At the PBEsol level, hexagonal tungsten disilicide shows an energy relative to the MoSi2 type structure of 67.57 meV/atom.